First-principles data

Compound	System	Functional	Remark	Isotropic O-17 hyperfine coupling constant of the atom with the largest spin density, charge state +2 [MHz]
Ga vacancy with added H near the interface of amorphous SiO2 on amorphous InGaZnO4 (model 2)	2.4 Å deep in a-InGaZnO4, measured from interface 1	HSE06	one site in one model; this method missed its lab check	-42.2